{"formula": "Ba3Ca2Nb4O15", "sg": "P3m1", "xc": "DFT-HSE06", "calculated band-gap energy [eV]": 4.10}
{"formula": "Ge3Se2Te", "sg": "P2/m", "xc": "WC", "calculated band-gap energy [eV]": 0.00}
{"formula": "RuCu2", "sg": "P-3m1", "xc": "DFT-r2SCAN", "calculated band-gap energy [eV]": 0.00}
{"formula": "PbSi5Ge6", "sg": "P3m1", "xc": "DFT-r2SCAN", "calculated band-gap energy [eV]": 0.00}